Simulation summary

Compound, Symmetry, Case, Theory, RMS displacement of Te along one axis at 298 K (r2SCAN) [Å]
Zr2Te, #62, element: Te, "r2SCAN, harmonic", 0.071